First-principles data

Q: What does rev-vdW-DF2 give for the band of the N-H stretch of weakly hydrogen-bonded NH bonded to two Si (one mode per cell) at the reacting site after the step N-MoF5* + NH3 → N-MoF4(NH2)* + HF (earlier: MoF6 binds at N-H and loses F as HF; one surface proton had also moved) on β-Si3N4(0001) with 6.0 NH2/nm² and 6.0 NH/nm² (cell covering 1.5 square nanometres) (remark: the product may have lower forms)?
A: The average length of the stretching bonds is 1.027 Å.

Q: What does r2SCAN+rVV10 give for the band of the symmetric N-H stretch of weakly hydrogen-bonded NH2 bonded to Si (the higher in wavenumber of 2 such; 3 modes per cell) at the reacting site before the step N-H* + HfCl4 → N-HfCl3* + HCl on α-cristobalite SiO2(101) with 4.9 NH2 per nm² (1.6 nm² cell) (remark: one of several forms of this termination)?
A: The average length of the stretching bonds is 1.015 Å, the longitudinal interatomic force constant (Cartesian IFC) of the bond is 40.7 eV/Å² and the d(H···N) is 2.47 Å.

Task: estimate the GGA-PBEsol result for the band of the antisymmetric Si-C stretch of CH3 bonded to Si (mixed with the rock of CH3 bonded to Si; 2 modes per cell) at the reacting site after the step N-H* + SiMe3(NMe2) → N-SiMe3* + HNMe2 on NH2/H-terminated Si(100)-(2×1) (one of each per dimer, all NH2 on the same side of the dimer row) (cell covering 1.2 square nanometres) (remark: the product may have lower forms).
Answer: average length of the stretching bonds 1.875 Å

Q: What does r2SCAN+rVV10 give for the band of the Al-N stretch of NH bonded to Al and Hf (mixed with the Hf-N stretch of NH bonded to Al and Hf; wag of NH2 bonded to Al and Hf; one mode per cell) at the reacting site after the step N-H* + HfCl4 → N-HfCl3* + HCl on NH2/H-terminated AlN(10-10) (one NH2 on each surface Al, one H on each surface N) (cell covering 0.9 square nanometres) (remark: the product may have lower forms)?
A: The average length of the stretching bonds is 1.826 Å.

Task: estimate the GGA-PBEsol result for the band of the Ge-H stretch of GeH bonded to three Ge (2 modes per cell) at the reacting site after the step Ge-H* + MoO2Cl2 → Ge-MoO2Cl* + HCl on H-terminated Ge(100)-(2×1) (one H per dimer atom) (cell covering 1.3 square nanometres) (remark: the product may have lower forms).
Answer: average length of the stretching bonds 1.546 Å

Task: estimate the rev-vdW-DF2 result for the band of the C-C stretch of CH3 bonded to C (mixed with the rock of CH3 bonded to C; one mode per cell) at the reacting site after the step AsH2C(CH3)3(g) → AsHC(CH3)3* + H* (at two bonded surface atoms (bare Al and bare As)) on clean AlAs(110) (cell covering 1.4 square nanometres) (remark: the product may have lower forms).
Answer: average length of the stretching bonds 1.529 Å

Task: estimate the r2SCAN+rVV10 result for the band of the C-H stretch of CH3 bonded to N (the highest in wavenumber of 3 such; one mode per cell) at the reacting site after the step SiMe3(NMe2) → SiMe3* + NMe2* on bare α-Al2O3(0001) (1.4 nm² cell) (remark: the product may have lower forms).
Answer: average length of the stretching bonds 1.095 Å and longitudinal interatomic force constant (Cartesian IFC) of the bond 28.9 eV/Å²

Q: What does rev-vdW-DF2 give for the band of the C-H stretch of CH bonded to three C (4 modes per cell) at the reacting site before the step C-H* + SiMe3(NMe2) → C-SiMe3* + HNMe2 on hydrogen-terminated diamond (111) surface with one H on each surface C (cell covering 0.9 square nanometres)?
A: The average length of the stretching bonds is 1.115 Å.

Q: What does r2SCAN+rVV10 give for the band of the antisymmetric Hf-O stretch of OH bonded to two Hf (mixed with the skeletal bend at Hf bonded to seven O; one mode per cell) at the reacting site after the step O-H* + HfI4 → O-HfI3* + HI on hydroxyl-terminated monoclinic HfO2(-111) with 2.3 terminal and 2.3 bridged OH per nm² (cell covering 1.3 square nanometres) (remark: the product may have lower forms)?
A: The average length of the stretching bonds is 2.100 Å and the longitudinal interatomic force constant (Cartesian IFC) of the bond is 7.9 eV/Å².

Task: estimate the rev-vdW-DF2 result for the band of the O-H stretch of hydrogen-bonded OH2 bonded to Ga (the highest in wavenumber of 5 such; one mode per cell) on GaN(0001) with three OH and one H2O per four surface Ga atoms (one adsorbate on each) (cell covering 1.0 square nanometres) (remark: the slab has an unscreened polarization field).
Answer: average length of the stretching bonds 1.005 Å

Q: What does GGA-PBEsol give for the band of the N-H stretch of NH bonded to C and two Cu (one mode per cell) at the reacting site after the step aniline → NHPh* + H* (aniline dissociates at a bond to H) on bare (111)-oriented Cu (cell covering 0.9 square nanometres) (remark: the product may have lower forms)?
A: The average length of the stretching bonds is 1.026 Å.

Q: What does r2SCAN+rVV10 give for the band of the antisymmetric C-H stretch of CH3 bonded to N (the higher in wavenumber of 2 such; 3 modes per cell) at the reacting site after the step Si-H* + Hf(NMe2)4 → Si-Hf(NMe2)3* + HNMe2 on H-passivated Si0.5Ge0.5(100)-2×1 surface with one H atom per dimer atom (cell covering 1.2 square nanometres) (remark: one random arrangement of the alloy; the product may have lower forms)?
A: The average length of the stretching bonds is 1.093 Å and the longitudinal interatomic force constant (Cartesian IFC) of the bond is 29.7 eV/Å².